With HSE06-D3(BJ)//r2SCAN+rVV10, we obtain for the etch step (*Si)2(*SiCl)SiCl + Cl(g) → (*Si)2SiCl2 + *SiCl• (Cl• breaking the Si-Si dimer bond; biaxially strained by -2%) on Si(100)-(2×1), with one Cl on each dimer atom (1.14 nm² cell) (remark: not checked against measurements; without the halogen atom's spin-orbit coupling) an initial-state adsorption energy E_ads (negative values indicate binding) of -0.23 eV and a ΔE from the separated reactants to the product of -1.37 eV.

With RPBE//r2SCAN+rVV10, we obtain for the etch step (*O)SiF3 + HF(g) → *OH + SiF4(g) (HF breaking the last Si-O back bond, with a neighbouring group of the surface as the proton's relay; once the site has reacted with 2 HF) on SiO2 (amorphous, free surface OH: 1.4 nm⁻²) (at the Si that starts bonded to F at 1.56, F at 1.57, F at 1.58 and O at 1.59 Å, whose 1.59 Å bond breaks, 1.45 nm² cell) (remark: not checked against measurements; one patch of a glass that a learned potential made; one site of one small amorphous model; the surface is metastable, as it has a lower form) a binding energy of the reactant to the surface (negative if bound) of -0.15 eV, a net energy change from isolated reactants to isolated products of -0.33 eV, a ΔE (separated reactants → adsorbed products) of -0.15 eV and an E_des of the gaseous product of -0.18 eV.

Calculations on the etch step (*N)SnF3 + HF(g) → *NH + SnF4(g) (HF breaking the last Sn-N back bond; once the site has reacted with 2 HF; Sn in place of the reacting Si atom; the site also has a dative bond to *NH; the site also has a dative bond to *NH2) on β-Si3N4(0001) with 6.0 NH2 and 6.0 NH per nm² (1.50 nm² cell) with RPBE//r2SCAN+rVV10 (remark: not checked against measurements) yield a binding energy of the reactant to the surface (negative if bound) of -0.56 eV.

With HSE06-D3(BJ)//r2SCAN+rVV10, we obtain for the reaction Ge-H* + Ti(OiPr)4 → Ge-OiPr* + TiH(OiPr)3 (ligand's swap with surface hydrogen) on Ge(100)-(2×1), with one H on each dimer atom (1.28 nm² cell) (remark: not checked against measurements) a binding energy before reaction (negative if bound) of -0.98 eV, an E(separated products) − E(separated reactants) of 1.26 eV, an energy of the separated products relative to the separated reactants, at the best site found of 1.13 eV, a ΔE_rxn from the separated reactants to the adsorbed products, prior to desorption of 0.21 eV and a desorption energy of the volatile product of 1.05 eV.